HSE03 gives a sheet of MoSe2 (-1.2% uniaxial strain in its plane, at right angles to a shortest lattice vector) an ionization energy of 5.58 eV.

PBE+D3(BJ) predicts that a sheet of GaTe has an ionization energy of 5.30 eV.